Simulation summary

* Hf-Nb-Sn compound Hf₃Nb₃Sn₂ (R32): DFT-r2SCAN colour CIELAB (L*) 79, colour CIELAB (a*) -1, colour CIELAB (b*) 5, colour CIELAB (C*) 5